{"formula": "TiRh3B", "sg": "Pm-3m", "xc": "PBEsol+DMFT", "largest long-lived d-shell local moment in the paramagnetic state [Bohr magnetons]": 0.082, "largest instantaneous d-shell magnetic moment [Bohr magnetons]": 1.529, "quasiparticle mass enhancement factor m*/mb": 1.171}
{"formula": "Hf₇AlC₂N₂", "sg": "Pmm2, #25", "case": "+1.5% biaxial strain in the (001) plane", "xc": "DFT-HSE06", "calculated electronic band gap [eV]": 0.00}
{"formula": "silver zinc fluoride (Ag₃Zn₂F₇)", "sg": "I4/mmm, #139", "case": "at 4 GPa", "xc": "DFT-r2SCAN", "unit-cell edge length a [Å]": 3.939, "c-axis length [Å]": 19.68, "ρ [g/cm^3]": 6.388, "average nearest-neighbour interatomic distance [Å]": 2.082, "shortest bond length from Ag to its first coordination sphere [Å]": 2.233, "d_max from Ag to its first coordination shell [Å]": 2.786}
{"formula": "IrAlO4", "sg": "I41md", "case": "+2% uniaxial strain along [110]", "xc": "DFT-r2SCAN", "mean atomic volume [Å³ per atom]": 9.8}
{"formula": "hafnium niobium nitride (Hf₃NbN₄)", "sg": "C2/c, #15", "xc": "optPBE-vdW", "D(E) averaged from about 0.4 eV below to about 0.4 eV above EF [states/eV per atom]": 0.308}
{"formula": "CsAuC2", "sg": "P42/mmc", "xc": "TM", "calculated smallest direct gap [eV]": 1.812}
{"formula": "NOBr", "sg": "Pnma, #62", "xc": "DSH", "calculated electronic band gap [eV]": 2.38}
{"formula": "Ba₃Sc₂Cr₂As₂O₅", "sg": "I4/mmm, #139", "xc": "PET-OMat-S (machine-learned potential)", "bulk modulus B [GPa]": 91}